## a-InGaZnO (In:Ga:Zn = 5:1:3), O atom (bonded to 2 In and 2 Zn at 2.01 to 2.15 Å), defect-free, melt-quenched sample 3
r²SCAN results
remark: such values missed their lab check; a learned potential made the glass
C_Q (e²qQ/h) of ¹⁷O: -2.28 MHz
quadrupolar asymmetry parameter ηQ: 0.65

## the aqueous cleavage of the Si-N bond of Si(NH2)2F-NHSiH3 (a cluster model of silicon nitride) by water (helped by HF), 3 further explicit waters, etchant at 1 mol/L, associative path
ωB97M-V/SMD//B3LYP-D4 results
remark: this method missed its lab check
ΔG(INT3, adduct) vs. separated reactants at 25 °C: -44.1 kJ/mol
relative Gibbs energy of TS4 (Si-O bond forming, 25 °C, separated reactants = 0): -32.9 kJ/mol
Gibbs free energy of the fourth intermediate (adduct) relative to the separated reactants at 25 °C: -33.3 kJ/mol
TS5 Gibbs energy minus the sum of the isolated reactant Gibbs energies (2 H transfers, T = 25 °C): -24.0 kJ/mol
ΔG(INT5, adduct) at 25 °C relative to separated reactants: -36.3 kJ/mol
Gibbs energy of the sixth transition state relative to the separated reactants (2 H transfers, 25 °C): -21.5 kJ/mol

## elementary step CHCHCCHO* + O* → CHCHCCO* + OH* on Ir(111)
rev-vdW-DF2 results
remark: this method missed its lab check
activation energy relative to the separately adsorbed reactants: 1.91 eV

## wurtzite GaN with 2.08% Be on the cation sublattice and 2.08% O on the anion sublattice, stress-free, Ga₄₇BeN₄₇O SQS supercell, one configuration
LDA results
remark: the same calculation in HSE06 missed its lab check
calculated bandgap energy (counting any defect levels): 2.1 eV

## diamond cubic silicon in #227, interstitial Ni atom
HSE06 results
remark: this charge state isn't settled
closest nickel–silicon distance, charge state +1: 2.30 Å

## amorphous In-Ga oxide (In:Ga = 3:1), O atom (neighbours Ga at 1.82 Å (which has 4 O), Ga at 1.91 Å (5 O), In at 2.15 Å (6 O)), defect-free, quenched sample 4, 1 eV broadening, energy scale calibrated to ZnO's measured peak
r²SCAN with half a core hole results
remark: such values missed their lab check; a learned potential made the glass
oxygen K-edge photoabsorption onset (defined by σ reaching 0.25 Mb): 532.55 eV
centroid energy of the O K-edge absorption spectrum between 528 and 548 eV: 539.15 eV
O K-edge XANES peak energy (peak 1 of 3): 534.8 eV
hν at the 2nd of 3 O K-edge absorption maxima: 537.7 eV
oxygen K-edge NEXAFS peak position (3rd peak out of 3): 540.5 eV

## the gas-phase dissociation XeF3⁻ → XeF2 + F⁻
ωB97M-V//ωB97X-D3(BJ) results
remark: not checked against measurements
dissociation energy D_0: 1.04 eV

## gas-phase dissociative electron attachment e⁻ + InMe2F → InMe2 + F⁻
r²SCAN-D4//ωB97X-D3(BJ) results
remark: not checked against measurements
thermochemical threshold Eth(0 K): 1.88 eV

## an isolated pair of neutral Be and Zn atoms, lowest electronic state found, classical scattering by the repulsive part of the potential, by centre-of-mass energy
scalar-relativistic MP2 results
remark: not checked against measurements; less sure, as one determinant describes the pair poorly
σm at 100 eV: 1.80 Å²
σm at 300 eV: 0.951 Å²
σm at 1000 eV: 0.397 Å²
σm at 3000 eV: 0.156 Å²

## amorphous In-Ga-Zn oxide (In:Ga:Zn = 1:1:2), O atom (bonded to 2 Ga and 1 Zn; 3.37 Å from the defect) at interstitial H (charge -1; as a hydroxyl; nearest metals Zn at 2.5 Å, In at 2.6 Å, Zn at 2.6 Å, Zn at 2.9 Å and Zn at 3.0 Å)
LAK on r²SCAN geometries results
remark: such values missed their lab check; a learned potential made the glass; it may ionize in a larger cell; metals trap two of the electrons, and in HSE06 such forms are almost never as stable as charge +1; includes a lasting rearrangement of the glass
C_Q (e²qQ/h) of ¹⁷O: 4.60 MHz

## vapor-phase oxidative addition reaction between Rh(acac)(CO) and CH₃CH₂I yielding Rh(C₂H₅)(acac)I(CO), acac: acetylacetonate
PBE0-D3(BJ)//ωB97X-D3(BJ) results
remark: the same calculation in ωB97M-V missed its lab check on transition metals' reaction enthalpies
enthalpy change from reactants to products at 298 K: -167.2 kJ/mol

## dissociation of gaseous SiF₃(NH₂)⁺ into SiF₂(NH₂) and F⁺
ωB97M-V//ωB97X-D3(BJ) results
remark: not checked against measurements
dissociation energy D_0: 13.80 eV

## magnesium oxide in #225, substitutional Ag impurity at the Mg site, most stable geometry for each charge state
HSE06 results
remark: not checked against measurements
change in charged-state formation energy at EF = VBM, q = -1, hydrostatic ΔV/V = -1.5%: 190 meV
change in charged-state formation energy at EF = VBM, q = -1, hydrostatic ΔV/V = +1.5%: -184 meV
ΔEf at -2% biaxial strain in the (001) plane, lowest-energy defect orientation, q = -1, EF = E_VBM: 304 meV
ΔEf at +2% biaxial strain in the (001) plane, lowest-energy defect orientation, q = -1, EF = E_VBM: -354 meV
ΔE_form (-1% strain, uniaxial stress ∥ [110], q = -1, EF at VBM, most stable orientation): 47 meV
ΔE_form (+1% strain, uniaxial stress ∥ [110], q = -1, EF at VBM, most stable orientation): -127 meV

## cementite-type tricobalt carbide
RPBE//rev-vdW-DF2 results
remark: not checked against measurements
ΔEf: 0.2 eV/atom
measured: formation enthalpy 3.95 kcal/mol, or 0.0428 eV/atom (298 K)

## one F atom replacing one O atom in a-InGaZnO₄, O site, original bond lengths 1.89 Å (Ga), 2.07 Å (Zn), 2.13 Å (In), 2.15 Å (Zn)
r²SCAN results
remark: a learned potential made the glass; not checked against measurements; one site in one model; in a larger cell the conduction band may take its electrons; includes a lasting rearrangement of the glass
(+/-) level's depth below the conduction band minimum: -0.79 eV

## gaseous GeMe2I, name: iododimethylgermanium
ωB97X-D3(BJ) results
Ge–C interatomic distance (central atom to ligand): 1.961 Å
Ge–I separation: 2.510 Å
carbon–germanium–carbon angle: 111 °
θ(C–Ge–I): 107 °

## SiO2 on Si(001) under 1.5% biaxial tension, Si dangling bond (backed by three Si, a centre of the Pb family) near the interface, 0.9 angstroms inside the silicon from interface 1
r²SCAN results
remark: one site in one model; the same calculation in HSE06 failed its lab check
U_eff (q = 0): 0.84 eV

## GaAl₇N₈ in #8, substitutional Cr impurity at the Ga site, alloy with an ordered atomic arrangement
DD-RSH-CAM results
remark: this method missed its lab check
highest stable charge state: 1 e

## β-Si3N4 in P63/m, Ge on Si's site next to O on N's site, charge 0, spin 1/2, on the N site with 3 Si at a mean 1.73 Å, about Cs symmetry, nucleus: Si with 4 N at 1.71 to 1.74 Å, 2.9 Å from the atom with the most spin, mean of 2 alike
DD-PBE0 on HSE06 geometries results
remark: this charge is never the stable one
net unpaired spin inside the atomic Voronoi polyhedron: 0.001 electrons

## the reaction SiClF2* → SiClF* + F* on Co/Si-terminated CoSi(100)
harmonic transition-state theory on rev-vdW-DF2 results
remark: this method missed its lab check on barriers; no saddle was found on the path
log10 kf(200 °C) in s⁻¹: 7.0
log10 kf(300 °C) in s⁻¹: 8.2
log10 kf(400 °C) in s⁻¹: 9.0

## Ti(NH)I₃* → TiI₃* + NH* on N/Ti-terminated TiN(100)
harmonic transition-state theory on rev-vdW-DF2 results
remark: this method missed its lab check on barriers
log10 kf(200 °C) in s⁻¹: -14.4
log10 kf(300 °C) in s⁻¹: -9.5
log10 kf(400 °C) in s⁻¹: -6.1
common logarithm of the rate constant of the back reaction in s⁻¹ per site, at 300 °C and unit coverages: 7.2

## clean Cu(100) single-crystal surface, ordered monolayer of the thiol C11H24S (R-SH → RS* + ½ H2, R = undecyl)
optB88-vdW on rev-vdW-DF2 geometries results
remark: not checked against measurements; without the metal adatoms that real thiolates bind; a small difference, which magnifies errors
energy change per molecule added on taking the packing density from 3.94 to 4.51 per nm² (negative if energy is released): -2.2 eV
energy change per molecule added on taking the packing density from 4.51 to 5.26 per nm² (negative if energy is released): -3.0 eV

## Ru(0001) surface with a 1/4 ML p(2×2) oxygen adlayer in hcp hollow sites, F atom (bonded to Si, and to Ru of the surface) of intact adsorbed SiMe3F, surface concentration Γ = 0.99 nm⁻²
PBEsol ΔSCF on r²SCAN+rVV10 geometries results
remark: its lab check passed, but had no case like this
F 1s binding energy (referenced to the Fermi level, calibrated to one measured line): 686.01 eV

## SiIOH adsorbed on Si-terminated hexagonal MoSi2(10-11)
r²SCAN+rVV10//rev-vdW-DF2 results
remark: the same calculation in rev-vdW-DF2 missed its lab check
E_form using H₂O, SiH₄, HI and H₂ gases as references: -2.82 eV